Calculated properties

HSE06 predicts that a neutral vacancy on the Rb sublattice (VRb) in Zn₃Rb₂O₄ (#15) (36-site supercell, all Δμ = 0 relative to the elemental phases) (remark: doubtful: it includes the strain energy of another functional's geometry) has a formation energy E_f of 3.37 eV.

r2SCAN gives a neutral Te-on-Cd antisite defect (TeCd) (site 2 of 2) in Zn₅Cd₂BeTe₈ (#160) (48-site supercell, all Δμ = 0 relative to the elemental phases) a formation energy E_f of 2.90 eV.

r2SCAN+D3(BJ) gives a neutral Ga-on-P antisite defect (GaP) in AlGaPSb (#10) (32-site supercell, all Δμ = 0 relative to the elemental phases) a formation energy E_f of 0.91 eV.

PET-OMat-S (machine-learned potential) gives a neutral W-on-Mo antisite defect (WMo) in MoW₄ (#87) (supercell size: 25 atoms, chemical potential limit: W-rich) a formation energy E_f of 0.00 eV.

r2SCAN predicts that a neutral vacancy on the H sublattice (VH) in CsHSe (#160) (36-site supercell, all Δμ = 0 relative to the elemental phases) has a formation energy E_f of 1.23 eV.

SCAN+rVV10 predicts that a neutral Ir-on-Ga antisite in FeIrGa (P-62m) (27-atom cell, from the pure elements) (remark: doubtful: it includes the strain energy of another functional's geometry) has a formation energy E_f of 0.99 eV.

BLYP predicts that a neutral vacancy on the Ru sublattice (VRu) in Ga₃Ru₂Mg₃ (#189) (24-site supercell, all Δμ = 0 relative to the elemental phases) (remark: doubtful: it includes the strain energy of another functional's geometry) has a formation energy E_f of 0.31 eV.

PBEsol predicts that a neutral vacancy on the Sn sublattice (VSn) (next to 3 Si and 1 Sn) in Sn₂Si₅ (#12) (supercell size: 42 atoms, chemical potential limit: Sn-rich) (remark: doubtful) has a formation energy E_f of 2.55 eV.

r2SCAN+SOC predicts that a neutral Mg-on-Si antisite defect (MgSi) (5-fold site) in Pd₄MgSr₂Si₃ (#115) (40-site supercell, all Δμ = 0 relative to the elemental phases) (remark: doubtful: it includes the strain energy of another functional's geometry) has a formation energy E_f of 0.53 eV.

r2SCAN gives a neutral native Ni interstitial (Niᵢ) in NiAgTe₂ (#166) (28-site supercell, all Δμ = 0 relative to the elemental phases) a formation energy E_f of -0.04 eV.

r2SCAN+SOC predicts that neutral interstitial B (Bᵢ) in Zn₄RhSc (#216) (24-site supercell, all Δμ = 0 relative to the elemental phases) has a formation energy E_f of 2.84 eV.

rev-vdW-DF2 predicts that a neutral vacancy on the Sb sublattice (VSb) in La₂AsSb (#194) (32-site supercell, all Δμ = 0 relative to the elemental phases) (remark: doubtful: it includes the strain energy of another functional's geometry) has a formation energy E_f of 2.88 eV.

SevenNet-0 (machine-learned potential) predicts that a neutral vacancy on the Si sublattice (VSi) (next to 3 Al and 6 Y) in AlYSi (#157) (27-site supercell, all Δμ = 0 relative to the elemental phases) has a formation energy E_f of 1.20 eV.

rev-vdW-DF2 predicts that a neutral native Sr interstitial (Srᵢ) in Ni₃PtSr₂Ge₄ (#115) (30-site supercell, all Δμ = 0 relative to the elemental phases) (remark: doubtful: it includes the strain energy of another functional's geometry) has a formation energy E_f of 4.20 eV.

HSE06 gives a neutral P vacancy (4-fold site) in Y2MnNi4P3 (P-4m2) (40-atom cell, from the pure elements) (remark: doubtful: it includes the strain energy of another functional's geometry) a formation energy E_f of 3.72 eV.

PBEsol predicts that a neutral vacancy on the Ga sublattice (VGa) (next to 5 Ga) in Ga₆PdBa (#123) (32-site supercell, all Δμ = 0 relative to the elemental phases) has a formation energy E_f of 1.43 eV.

r2SCAN predicts that a neutral vacancy on the Zn sublattice (VZn) (next to 12 Zn) in AlZn₇ (#225) (supercell size: 32 atoms, chemical potential limit: Al-rich) (remark: doubtful) has a formation energy E_f of 0.34 eV.

optB88-vdW gives a neutral Mg vacancy in BaMg4Ge3 (P4/mmm) (32-atom cell, from the pure elements) (remark: doubtful: it includes the strain energy of another functional's geometry) a formation energy E_f of 1.08 eV.

r2SCAN predicts that a neutral vacancy on the P sublattice (VP) (site 4 of 4) in Al₂InP₃ (#146) (48-site supercell, all Δμ = 0 relative to the elemental phases) has a formation energy E_f of 4.25 eV.

PBEsol predicts that a neutral Al-on-Ir antisite defect (AlIr) in Al₃Ir₂La (#191) (36-site supercell, all Δμ = 0 relative to the elemental phases) has a formation energy E_f of 1.15 eV.

HSE06 predicts that neutral interstitial H (Hᵢ) in CuPt₂Y (#123) (32-site supercell, all Δμ = 0 relative to the elemental phases) (remark: doubtful: it includes the strain energy of another functional's geometry) has a formation energy E_f of 0.60 eV.

r2SCAN predicts that a neutral vacancy on the Ge sublattice (VGe) (site 2 of 3) in IrGe₂ (#12) (supercell size: 36 atoms, chemical potential limit: Ge-rich) has a formation energy E_f of 1.69 eV.

HSE06 gives a neutral Hg-on-Zn antisite defect (HgZn) (next to 2 S and 2 Se) in Zn₂Hg₂S₃Se (#6) (32-site supercell, all Δμ = 0 relative to the elemental phases) (remark: doubtful: it includes the strain energy of another functional's geometry) a formation energy E_f of 1.38 eV.

MS-B86bl gives a neutral Al-on-Zr antisite defect (AlZr) in Al₆ZrSc₂ (#191) (54-site supercell, all Δμ = 0 relative to the elemental phases) (remark: doubtful: it includes the strain energy of another functional's geometry) a formation energy E_f of 1.51 eV.